Calculated properties

At the r2SCAN level, Sn6InSr2 (Immm) shows an imaginary part of the interband dielectric function at 3 eV of 17 and an imaginary part of the interband dielectric function at 5 eV of 4.2. According to r2SCAN, Sc3Ni11Si4 (P63/mmc) has an imaginary part of the interband dielectric function at 0.5 eV of 124, an imaginary part of the interband dielectric function at 0.75 eV of 70, an imaginary part of the interband dielectric function at 1 eV of 51, an imaginary part of the interband dielectric function at 1.25 eV of 36, an imaginary part of the interband dielectric function at 1.5 eV of 28 and an imaginary part of the interband dielectric function at 2 eV of 21.